Calculated properties

Within r2SCAN+rVV10, bis(ethylcyclopentadienyl)ruthenium adsorbed on a full inhibitor layer of pyridine (bound by pyridine → C5H4N* + H*; 2.0 per nm²), less one molecule per cell, on model native oxide of Mo: a-MoO$_{3}$, 4.1 OH nm⁻² (lateral cell area: 1.46 nm²) (remark: one patch of a glass that a learned potential made) is found to have a closest Ru···H contact, Ru of the molecule to H of the surface of 2.68 angstrom, a height of the precursor Ru atom above the topmost heavy atom of the undisturbed layer of 1.0 angstrom and a Bader charge of the adsorbate of 0.07 e.
Within r2SCAN+rVV10, bis(cyclopentadienyl)ruthenium adsorbed on low-cristobalite SiO$_{2}$(101) carrying 4.9 single (non-geminal) silanols per nm² (lateral cell area: 1.63 nm²) is found to have a closest Ru···H contact, Ru of the molecule to H of the surface of 2.63 angstrom and a Bader charge of the adsorbate of 0.06 e.